First-principles data

| Crystal | Space group | System | Functional | Result |
|---|---|---|---|---|
| MgCdZn₂S₄ (magnesium cadmium zinc sulfide) | Pc | (010)-oriented surface | DFT-r2SCAN | surface formation energy 0.47 J/m2 |
| As4 S10 | R3c | - | HSE06, on the structure from r²SCAN | optical dielectric constant ε∞ calculated with HSE06 3.79 |